Within HSE06 ΔSCF on r2SCAN+rVV10 geometries, a surface N atom (bonded to 3 H and Ga; donating an H bond to Cl, donating an H bond to N; 0.1 Å above the adsorbate-free surface's top heavy atom) beside reacted HCl (split into Cl (with no bond to the surface) and H (on N)) on GaN(10-10) with one NH2 on each surface Ga atom and one H on each surface N atom (coverage 1.01 per nm²) (remark: its lab check passed, but had no case like this; other products may be lower) is found to have a BE(N 1s) relative to E_vac of the surface prior to adsorption (single-line experimental calibration) of 404.23 eV and a N 1s core-level shift with respect to the substrate line of 3.05 eV.
Within r²SCAN, Ta-substituted anatase TiO2 (I41/amd) ([Ta] = 4.6×10²⁰ cm⁻³, 1.56% of Ti sites) (periodic array of neutral dopants, at the undoped r2SCAN lattice, site symmetry -42m) (remark: not checked against measurements) is found to have a mean NN distance dNN of Ta of 1.971 Å, a shortest Ta nearest-neighbor distance of 1.950 Å, a longest Ta nearest-neighbor bond length of 2.012 Å, a Ta off-centering distance of 0.00 Å and a mean NN distance dNN of the replaced atom (undoped host) of 1.951 Å.
SiCl4* → SiCl3* + Cl* on NbSi2(10-12), Si-terminated, 6.5 CH3 nm⁻² precoverage (1.53 nm² cell) was studied in r2SCAN+rVV10//rev-vdW-DF2 (remark: the same calculation in rev-vdW-DF2 missed its lab check on clean surfaces' barriers; the barrier may be too high, as the path starts above the reactants' lowest state; the surface itself rearranges; may include a further rebuilding of the surface; the barrier may be too low, as DFT didn't follow the whole path), where its apparent activation energy relative to the gas-phase reactant equals 1.30 eV.
A Ga atom (bonded to 4 O; 2.58 Å from the defect) at interstitial H (charge -1; as a hydroxyl; nearest metals Zn at 2.5 Å, Zn at 2.5 Å, Ga at 2.6 Å, Ga at 2.6 Å and Ga at 2.9 Å) in a-In–Ga–Zn–O with cation ratio In:Ga:Zn = 1:2:1 was studied in r²SCAN (remark: such values missed their lab check; a learned potential made the glass; metals trap two of the electrons, and in HSE06 such forms are almost never as stable as charge +1; includes a lasting rearrangement of the glass), where its ⁷¹Ga C_Q equals 29.3 MHz and its quadrupolar asymmetry equals 0.89.